hexagonal calcium nickel silicide (CaNi4Si) in #187 by r2SCAN -> volume 14 Å³ per atom
trigonal potassium thorium gold germanide (KThAu2Ge2) in #164 by PBEsol -> volume 25 Å³ per atom
HfTe3 in P21/m by r²SCAN+rVV10 -> volume 29 Å³ per atom
rhombohedral rubidium sodium magnesium fluoride (RbNa3Mg4F12) in #146 by r2SCAN -> volume 12 Å³ per atom